Simulation summary

## CdSbTe3 in C2/m
PBE+D3(BJ) results
mean atomic volume: 33 A^3/atom